Simulation summary

HSE06 on r²SCAN geometries gives the nearest metal to an H on metal at an O vacancy holding one H (charge -1; with two electrons trapped on metals) in amorphous gallium-zinc oxide (5:1 Ga:Zn) (remark: such values missed their lab check; a learned potential made the glass) an absolute ⁶⁷Zn C_Q (mean of 4 sites where that metal is Zn) of 22.7 MHz, a smallest absolute ⁶⁷Zn quadrupole coupling constant C_Q among 4 sites occupied by Zn of 14.1 MHz, a maximum magnitude of the ⁶⁷Zn quadrupolar coupling constant C_Q over 4 sites where that atom is Zn of 29.2 MHz and a SD (1σ) of abs(C_Q) for ⁶⁷Zn over 4 Zn sites of 7.2 MHz.